Calculated properties

CuFeTa₂ (No. 123), fixed Hf₂FeCu cell by HSE06 -> calculated VBM–CBM gap 0.00 eV